Calculated properties

Within r2SCAN+rVV10, the reaction Hf(NMe2)4 → HfC8H24N4(H)* (in which the surface's O-H bond parts, with what it took from the surface in brackets; Hf(NMe2)4 = tetrakis(dimethylamido)hafnium) at a full inhibitor layer of p-toluidine (bound by toluidine + OH* → C7H8N* + H2O; 4.2 per nm²) on a-HfO2 with an OH site density of 6.7 sites/nm² (1.19 nm² periodic slab model) (remark: not checked against measurements; a higher saddle may lie on the way; one patch of a glass that a learned potential made) is found to have a transition-state energy (relative to the separated reactants) of 2.46 eV and an activation barrier (from the adsorbed state) of 3.13 eV.
Within rev-vdW-DF2//r2SCAN+rVV10, the reaction O-H* + WCl5 → O-WCl4* + HCl at a full inhibitor layer of bis(dimethylamino)dimethylsilane (bound by SiMe2(NMe2)2 + H* → SiC4H12N* + C2H7N; 1.8 per nm²) on a-Al2O3 with an OH site density of 7.2 sites/nm² (1.11 nm² periodic slab model) (remark: not checked against measurements; one patch of a glass that a learned potential made; the slab has a lower form; the top may be a constrained point on the way into the layer) is found to have a transition-state energy (relative to the separated reactants) of -0.22 eV and a shift of the transition-state energy by the inhibitor (inhibited less uninhibited surface, each at its best site) of 0.99 eV.
Within optB88-vdW//r2SCAN+rVV10, the reaction O-H* + RuCpEt(CO)2 → O-RuEt(CO)2* + CpH (RuCpEt(CO)2 = dicarbonyl(cyclopentadienyl)(ethyl)ruthenium) at a full inhibitor layer of bis(dimethylamino)dimethylsilane (bound by SiMe2(NMe2)2 + H* → SiC4H12N* + C2H7N; 2.1 per nm²), less one molecule per cell, on a-SiO2 with an OH site density of 4.1 sites/nm² (1.45 nm² periodic slab model) (remark: not checked against measurements; one patch of a glass that a learned potential made; the reference layer relaxed to a lower form; the slab has a lower form) is found to have a transition-state energy (relative to the separated reactants) of 1.05 eV, an activation barrier (from the adsorbed state) of 2.07 eV, a shift of the transition-state energy by the inhibitor (inhibited less uninhibited surface, each at its best site) of 0.92 eV, a reaction energy (from the separated reactants to the adsorbed products) of 0.52 eV and a reaction energy (from the separated reactants to the separated products) of 0.43 eV.
The reaction Ru(acac)3 → C15H20O6Ru* + H* (by C-H scission; Ru(acac)3 = tris(acetylacetonato)ruthenium) at a full inhibitor layer of acetic acid (bound by AcOH → C2H3O2* + ½ H2; 7.6 per nm²) on bare Ru(0001) (1.57 nm² cell) was studied in r2SCAN+rVV10 (remark: not checked against measurements; a higher saddle may lie on the way; the inhibitors move aside, over an unknown barrier), where its transition-state energy (relative to the separated reactants) equals 2.28 eV, its activation barrier (from the adsorbed state) equals 2.89 eV and its shift of the transition-state energy by the inhibitor (inhibited less uninhibited surface, each at its best site) equals 5.90 eV.
Within optB88-vdW//r2SCAN+rVV10, the reaction Ru(EtCp)(dmpd) → Ru(dmpd)* + EtCp* (Ru(EtCp)(dmpd) = (2,4-dimethylpentadienyl)(ethylcyclopentadienyl)ruthenium) at a full inhibitor layer of 3-hexyne (bound by hexyne → C6H9* + ½ H2; 2.7 per nm²) on pristine Cu(111) (1.48 nm² periodic slab model) (remark: not checked against measurements; a surface atom is drawn up, over an unknown barrier; from a constrained structure, not a true saddle) is found to have a transition-state energy (relative to the separated reactants) of 2.34 eV, an activation barrier (from the adsorbed state) of 3.16 eV and a shift of the transition-state energy by the inhibitor (inhibited less uninhibited surface, each at its best site) of 2.00 eV.
The reaction Hf(NMe2)4 → Hf(NMe2)3* + NMe2* (Hf(NMe2)4 = tetrakis(dimethylamido)hafnium) at a full inhibitor layer of dichlorodimethylsilane (bound by SiMe2Cl2 → SiC2H6* + 2 Cl*; 2.0 per nm²) on pristine W(110) (1.48 nm² periodic slab model) was studied in rev-vdW-DF2//r2SCAN+rVV10 (remark: not checked against measurements; the inhibitors move aside, over an unknown barrier), where its transition-state energy (relative to the separated reactants) equals 0.23 eV, its activation barrier (from the adsorbed state) equals 0.87 eV, its shift of the transition-state energy by the inhibitor (inhibited less uninhibited surface, each at its best site) equals 3.23 eV and its reaction energy (from the separated reactants to the adsorbed products) equals -0.75 eV.
Within optB88-vdW//r2SCAN+rVV10, the reaction GaCl3 → GaCl2* + Cl* at a full inhibitor layer of butanethiol (bound by BuSH → C4H9S* + ½ H2; 5.6 per nm²) on pristine (100) surface of TiN (1.78 nm² periodic slab model) (remark: not checked against measurements; from a constrained structure, not a true saddle; the inhibitors move aside, over an unknown barrier; the reference layer relaxed to a lower form; the top may be a constrained point on the way into the layer) is found to have a transition-state energy (relative to the separated reactants) of 1.01 eV and a shift of the transition-state energy by the inhibitor (inhibited less uninhibited surface, each at its best site) of 4.07 eV.
Within rev-vdW-DF2//r2SCAN+rVV10, the reaction O-H* + Ru(tmm)(CO)3 → O-Ru(CO)3(tmm·H)* (Ru(tmm)(CO)3 = tricarbonyl(trimethylenemethane)ruthenium) at a full inhibitor layer of aniline (bound by aniline + OH* → C6H6N* + H2O; 3.6 per nm²) on native cobalt oxide, modelled as wurtzite CoO(0001) with 5.7 bridging OH/nm² (1.40 nm² periodic slab model) (remark: not checked against measurements; from a constrained structure, not a true saddle; the true top may be higher; this method nearly closes the oxide's gap) is found to have a transition-state energy (relative to the separated reactants) of 2.24 eV, an activation barrier (from the adsorbed state) of 2.80 eV and a shift of the transition-state energy by the inhibitor (inhibited less uninhibited surface, each at its best site) of 1.79 eV.